Within WC, NbZr2Hf2N5 (R-3m) is found to have a density of states within about 0.2 eV of the Fermi level of 0.311 states/eV per atom.